Computed values

| Compound | Space group | Method | Remark | Result |
|---|---|---|---|---|
| PtGe2 (010) grown on Ta2Ni (101) | - | r2SCAN+rVV10 | - | work of separation 4.06 J/m²; shortest distance across 2.29 Å; contact potential 0.131 eV |
| amorphous SiO2/HfO2 with an oxide layer of 50% Ba and 50% Zr | - | r2SCAN meta-GGA | a learned potential made the glass | threshold shift -0.871 V; added thickness 2.87 Å; energy per cation from its crystalline oxide -0.715 eV |
| monoclinic MoO2 (010)/rhombohedral Al2O3 (0001) interface | - | r2SCAN+rVV10 with HSE06 band edges | this method failed a lab check: a barrier's change between two metals on one substrate | electron barrier 6.60 eV; hole barrier 1.59 eV |
| junction between AlxGa1−xSb (x = 0.6875) and CdSe, strained to GaSb (110) | - | HSE06+SOC | - | hole barrier from the first layer into the second 1.32 eV; computed first layer's gap 1.32 eV; computed second layer's gap 1.39 eV |
| AgCd2GaS4 (100)/ScPdSb (110) interface | - | r2SCAN+rVV10 with HSE06 band edges | - | valence offset (film less substrate) -1.74 eV; conduction offset (film less substrate) 0.0821 eV |
| Ba3SiO5 (110)/Ta3N5 (001) interface, coincidence cell 2 | - | r2SCAN+rVV10 with HSE06 band edges | - | valence offset (film less substrate) -0.151 eV; conduction offset (film less substrate) 2.55 eV |
| (321)-oriented B2 CdCa surface | Pm-3m | r2SCAN meta-GGA | - | work function 3.0 eV |
| (105)-oriented PtLaGe2 surface | Immm | r2SCAN meta-GGA | - | surface energy 0.9 J/m2 |